Computed values

Compound  Case  Functional  Remark  Result
amorphous Si3N4 with 4.3 NH2 and 4.3 NH per 100 Å² of surface  reaction [C7H5O2]* + Ru(tmm)(CO)3 → [C7H5O2]Ru(tmm)(CO)2* + CO (Ru(tmm)(CO)3 = tricarbonyl(trimethylenemethane)ruthenium) at a full inhibitor layer of benzoic acid (bound by PhCOOH + NH2* → C7H5O2* + NH3; 4.3 per nm²), less one molecule per cell,, lateral cell area 1.16 nm², under 10 Pa of gas  transition-state theory on rev-vdW-DF2//r2SCAN+rVV10  not checked against measurements; its edge-sharing tetrahedra may be unusually reactive; one patch of a glass that a learned potential made; the slab has a lower form; with estimated vibrations  Arrhenius activation energy of the reaction from the adsorbed state (250 °C) 1.94 eV; log10 of the rate constant of the reaction from the adsorbed state in s⁻¹ (250 °C) -5.2; log10 of the reverse rate constant in s⁻¹ (250 °C) 11.1; log10 of the reaction probability per collision (250 °C) -19.2
amorphous SiO2 surface bearing 4.1 OH groups per nm²  reaction [C5H12O2Si]H* + RuO4 → [C5H12O2Si]ORuO2(OH)* at a full inhibitor layer of trimethoxy(propyl)silane (bound by Si(nPr)(OMe)3 + H* → SiC5H13O2* + CH4O; 2.8 per nm²), less one molecule per cell,, lateral cell area 1.45 nm², under 10 Pa of gas  transition-state theory on optB88-vdW//r2SCAN+rVV10  not checked against measurements; one patch of a glass that a learned potential made; the slab has a lower form; with estimated vibrations  Arrhenius activation energy of the reaction from the adsorbed state (250 °C) 0.86 eV; log10 of the rate constant of the reaction from the adsorbed state in s⁻¹ (250 °C) 3.0; log10 of the reverse rate constant in s⁻¹ (250 °C) -3.6; log10 of the reaction probability per collision (250 °C) -6.1
bare W(110) surface  reaction [C4H7O]* + HfI4 → I* + [C4H7O]HfI3* at a full inhibitor layer of butanal (bound by butanal → C4H7O* + ½ H2; 4.0 per nm²), lateral cell area 1.48 nm², under 10 Pa of gas  transition-state theory on rev-vdW-DF2//r2SCAN+rVV10  not checked against measurements; from a constrained structure, not a true saddle; the top may be a constrained point on the way into the layer; with estimated vibrations  Arrhenius activation energy of the reaction from the adsorbed state (250 °C) 0.46 eV; log10 of the rate constant of the reaction from the adsorbed state in s⁻¹ (250 °C) 7.7; log10 of the forward rate per site in s⁻¹, ignoring the reverse reaction (250 °C) -4.0
bare Ru(0001) surface  reaction Ru(EtCp)2 → C14H17Ru* + H* (by C-H scission; Ru(EtCp)2 = bis(ethylcyclopentadienyl)ruthenium) at a full inhibitor layer of butylphosphonic acid (bound by BuPO3H2 → PC4H10O3* + ½ H2; 5.7 per nm²), less one molecule per cell,, lateral cell area 1.57 nm², under 10 Pa of gas  transition-state theory on rev-vdW-DF2//r2SCAN+rVV10  not checked against measurements; the reference layer relaxed to a lower form; with estimated vibrations  Arrhenius activation energy of the reaction from the adsorbed state (250 °C) 1.98 eV; log10 of the rate constant of the reaction from the adsorbed state in s⁻¹ (250 °C) -6.2; log10 of the reaction probability per collision (250 °C) -19.1